r2SCAN+rVV10 gives In₂BiTe (#166) a shear modulus of 21 GPa and a Young's modulus of 55 GPa. r2SCAN+rVV10 gives HgIn₂Se₃ (#12) a shear modulus of 8 GPa and a Young's modulus of 21 GPa. r2SCAN+rVV10 predicts that Pb₁₅CoS₄₈ (#8) has a shear modulus of 10 GPa and a Young's modulus of 26 GPa. r2SCAN+rVV10 predicts that BeZnSi2As4 (I-4) has a shear modulus of 56 GPa and a Young's modulus of 136 GPa.